| Crystal | Space group | Functional | Principal component of the electric field gradient at the tantalum site [×10²¹ V/m²] | η_Q(Ta) | Magnitude of the Ta quadrupole coupling constant [MHz] | Highest Ta NQR frequency [MHz] | Principal component of the electric field gradient at the tin site [×10²¹ V/m²] | η_Q(Sn) |
|---|---|---|---|---|---|---|---|---|
| TaRh₉Sn₂ | P4/mmm | r2SCAN | -1.24 | 0.00 | 95.2 | 20.4 | 1.33 | 0.00 |